HSE06 predicts that O substituting for N in In3Ga3N2As4 (Cm) (1 in 6) (remark: doubtful) has an energy of substitution of -2.0 eV.
r2SCAN+D3(BJ) predicts that the neutral tantalum self-interstitial in SnTa2HfSe8 (P2/m, #10) (pure-element reservoirs, 36-atom supercell) has an E_f of 0.0 eV.
HSE12s gives Fe7Mn (100) (Cmmm, #65) (6.9 Å thin film) a magnetization M of 3.2 μB per atom.
HISS predicts that PdNaKS2 (010) (Cmc2_1, #36) (16.5 Å thin film) has an ionisation energy of 4.6 eV.
r2SCAN predicts that Ga5AlMn2 (C222, #21) has a density ρ of 6.634 g/cm3, a mean distance to the closest neighbouring atom of 2.695 Å, a cell parameter a of 5.404 Å, a b of 8.312 Å, a c-axis length of 5.410 Å and an average distance between Al and its 12 nearest neighbours of 2.781 Å.
optB88-vdW predicts that palladium at the copper position in TaCuSrS4 (P2_1/m, #11) (substitution level 1/4) (remark: doubtful: it includes the strain energy of another functional's geometry) has an energy of substitution of 0.8 eV.
r2SCAN predicts that Au2Pd3Pt (P4/mmm, #123) has an E_form of -0.1 eV per atom.
HSE06 gives a neutral Na vacancy in NaBa3SbO6 (R-3c) (44-atom cell, from the pure elements) (remark: doubtful: it includes the strain energy of another functional's geometry) an E_f of 4.6 eV.